Formula & Case & Functional & Remark & Relative stability of substitutional Zn (energy above the lowest-energy Zn state there) [eV] & Substitutional zinc–copper vacancy pair energy relative to the most stable zinc state there [eV] & ΔE of the Zn interstitial or interstitialcy vs. the most stable Zn configuration there [eV] \\
\hline
Zn diffusion along the coincidence interface of Cu(001) with TiN(001) & 13:9 supercell match, relative rotation 33.7°, with the strain (1.5% and 1.5%) applied to TiN & RPBE & the same calculation in r2SCAN missed its lab check; an idealized interface & 0.00 & 0.30 & 0.30 \\